First-principles data

Compound; Symmetry; System; Functional; Result
hexagonal CaZn5 intermetallic; P6/mmm; -; r²SCAN; "plasma energy in r2SCAN 6.30 eV; resistivity at 300 K of a square wire 8 nm wide in r2SCAN 17.4 μΩ cm; phonon-limited resistivity at 77 K by Ziman's formula in r2SCAN 2.24 μΩ cm; Drude lifetime of the electrons at 300 K in r2SCAN 10.1 fs; rise of the phonon-limited resistivity with temperature at 300 K in r2SCAN 0.352 % per K; ratio of the highest to the lowest resistivity by direction in r2SCAN 1.53"
monoclinic lanthanum copper oxide (La4Cu2O); C2/m; (31-1) surface plane; r2SCAN+rVV10; surface energy 1.00 J/m2
trigonal Ti4Al2CO; P-3m1; -; r²SCAN; "shear modulus 111 GPa; Young's modulus 268 GPa"
Ni4GaGe3; Pmc21; -; r2SCAN+rVV10; "density 8.28 g/cm³; energy above competing phases 21 meV/atom; cohesive energy 4.65 eV/atom; states at Fermi level 0.40 per eV per atom"
orthorhombic titanium gallium nitride (Ti3GaN); Cmcm; -; r²SCAN; "resistivity at 300 K of a square wire 8 nm wide in r2SCAN, with any correction for spin-orbit coupling 20.6 μΩ cm; Drude lifetime of the electrons at 300 K in r2SCAN, with any correction for spin-orbit coupling 11.7 fs; phonon-limited resistivity at 77 K by Ziman's formula in r2SCAN, with any correction for spin-orbit coupling 2.73 μΩ cm; plasma energy in r2SCAN, with any correction for spin-orbit coupling 3.73 eV; rise of the phonon-limited resistivity with temperature at 300 K in r2SCAN, with any correction for spin-orbit coupling 0.410 % per K; ratio of the highest to the lowest resistivity by direction 6.72"
orthorhombic La4P3Br; Cmmm; -; r²SCAN; "product of λ and the phonons' mean square energy in r2SCAN 96 meV²; logarithmic mean energy of the phonons that couple in r2SCAN 16.1 meV"
tetragonal potassium gallium telluride (KGaTe2); I-42d; -; r²SCAN; volume 36.4 Å³/atom
Sb2TeI; R-3m; -; r2SCAN+rVV10; bulk modulus 25 GPa
triclinic K4Pd(PO4)2; P-1; -; BSE on r2SCAN; "linear dichroism of the O K edge 4.28 Mb; depth of the O K edge's first peak under the conduction band by the Bethe-Salpeter equation 3.5 eV"
stannite-type Cu2MgSnS4; -; -; HSE06; "lattice thermal conductivity along a at 300 K by the Boltzmann equation in HSE06 5.61 W/(m K); lattice thermal conductivity along b at 300 K by the Boltzmann equation in HSE06 5.61 W/(m K); lattice thermal conductivity along c at 300 K by the Boltzmann equation in HSE06 5.61 W/(m K); free path beyond which half of the heat is carried at 300 K by the Boltzmann equation in HSE06 144.6 nm; mean lattice thermal conductivity with one isotope of each element at 300 K by the Boltzmann equation in HSE06 5.65 W/(m K); share of the heat-carrying phonons' scattering that is by four-phonon collisions at 300 K by the Boltzmann equation in HSE06 17.3 %"
layered perovskite NaLaTiO4; -; -; r²SCAN; volume 13.2 Å³/atom
rhombohedral Sc4Ni3Ga intermetallic; R-3m; (11-20) surface plane, no spin; r²SCAN; work function 3.63 eV
Ba3PbCl4F4; P4mm; (001) surface; r2SCAN+rVV10; surface energy 0.33 J/m2
orthorhombic yttrium gallium selenide (Y2GaSe); Cmcm; temperature: 300, grain: 20; Boltzmann equation in PET-MAD, on a structure that the potential relaxed and DFT didn't; "mean width of the phonons, as a share of their frequency, at 300 K by the Boltzmann equation in a learned potential 0.70 %; share of the lattice thermal conductivity that is tunnelling between modes at 300 K by the Boltzmann equation in a learned potential 2.26 %; share of the heat-carrying phonons' scattering that is by four-phonon collisions at 300 K by the Boltzmann equation in a learned potential 17.0 %; free path beyond which half of the heat is carried at 300 K by the Boltzmann equation in a learned potential 22.7 nm"
triclinic magnesium vanadium oxide (MgV2O6); P-1; gap: HSE06, wavelength: 225, period: 91, width: 27, height: 136; Meep, on r2SCAN+U with the gap of HSE06; "wire-grid extinction ratio at 225 nm 34.9 dB; wire-grid transmittance at 225 nm 45 %"
tetragonal Ta4BeAl intermetallic; P4/mcc; (201) surface plane; r²SCAN; surface energy 2.97 J/m2